Simulation summary

We ran r2SCAN on a (310)-oriented surface of intermetallic MoZn₁₂ (space group Im-3) and found that its surface formation energy is 0.88 J/m².
We ran r2SCAN on BaLaHf₂N₄ (barium lanthanum hafnium nitride) (space group P4/nmm) and found that its net magnetization is 0.00 μB/atom.